PET-MAD-S 1.6 (machine-learned potential) predicts that Ta₃VS₁₀ (Pm) (remark: doubtful: it relaxed to a cell whose proportions differ from the given one's by over 8%) has a wavenumber of the lowest-lying optical phonon at the Brillouin zone centre (negative if imaginary) of 24.17 cm⁻¹.